[DFT (r2SCAN)] RbIO3 [R3m]: electron effective mass = 0.59 m0
[DFT (r2SCAN)] monoclinic Ag5Cl6K [C2/m, no. 12]: electron effective mass = 0.34 m0
[r²SCAN+rVV10] monoclinic C13H14F3NO3 [P2_1, no. 4]: electron effective mass = 16.00 m0
[DFT (r2SCAN)] 9R perovskite BaO3Si: electron effective mass = 0.44 m0
[DFT (r2SCAN)] orthorhombic RuSi2 [Cmce, no. 64]: electron effective mass = 1.30 m0
[DFT (r2SCAN)] monoclinic CeO5U [C2/c, no. 15]: electron effective mass = 42.00 m0
[DFT (r2SCAN)] SrAsO3 [P1]: electron effective mass = 1.10 m0
[DFT (r2SCAN)] cubic F3Ge [Fm-3m, no. 225]: electron effective mass = 0.54 m0
[r²SCAN+rVV10] trigonal Br6CaKSc [P-31c, no. 163]: electron effective mass = 24.00 m0
[r²SCAN+rVV10] rhombohedral C12H25Cl3CuN4 [R3, no. 146]: electron effective mass = 15.00 m0
[r²SCAN+rVV10] monoclinic C7H4F2O2 [P2_1/c, no. 14]: electron effective mass = 3.40 m0
[r²SCAN+U+rVV10] LiTl2CrCl6 [P-3m1]: electron effective mass = 3.60 m0
[r²SCAN+rVV10] trigonal Ba3S9U2V [P-3m1, no. 164]: electron effective mass = 5.50 m0
[DFT (r2SCAN)] monoclinic AgAlO8S2 [C2/m, no. 12]: electron effective mass = 0.63 m0
[r²SCAN+rVV10] triclinic C13H18ClNO2 [P-1, no. 2]: electron effective mass = 5.50 m0
[r²SCAN+U] Y2VO5 [P212121]: electron effective mass = 6.00 m0
[r²SCAN+rVV10] Sr3AsP [C2/c]: electron effective mass = 0.28 m0
[DFT (r2SCAN)] ZnTe6O13 [R-3]: electron effective mass = 4.20 m0
[r²SCAN+U] beta-BiFeO3 [Pnma]: electron effective mass = 2.20 m0
[r²SCAN+rVV10] triclinic C10H11N3O2 [P-1, no. 2]: electron effective mass = 12.00 m0
[r²SCAN+rVV10] CsRbPb2Bi2 [Imm2]: electron effective mass = 0.21 m0
[r²SCAN+rVV10] tetragonal Ga2PoSe2 [I4_1md, no. 109]: electron effective mass = 0.35 m0
[r²SCAN+U] trigonal BaF6MgNi [P-31c, no. 163]: electron effective mass = 32.00 m0
[DFT (r2SCAN)] tetragonal As2F12Sr [I-42d, no. 122]: electron effective mass = 1.20 m0
[r²SCAN+rVV10] trigonal Br15Cs2LaO3Ta6 [P-31c, no. 163]: electron effective mass = 3.40 m0
[r²SCAN+rVV10] C8H3B2Br4MnO3 [P-1]: electron effective mass = 10.00 m0
[r²SCAN+rVV10] tetragonal Cl2CsK2ORb [I4mm, no. 107]: electron effective mass = 0.47 m0
[r²SCAN+rVV10] triclinic C17H9ClO3 [P-1, no. 2]: electron effective mass = 6.80 m0
[r²SCAN+rVV10] monoclinic BaSe3Ti [Cc, no. 9]: electron effective mass = 0.72 m0
[r²SCAN+rVV10] trigonal Br6InPbY [P-31c, no. 163]: electron effective mass = 1.80 m0
[DFT (r2SCAN)] orthorhombic AgInS4Te [Imma, no. 74]: electron effective mass = 0.29 m0
[DFT (r2SCAN)] hexagonal ordered ZnW0.5Mo0.5N2 [P-6m2, no. 187]: electron effective mass = 0.53 m0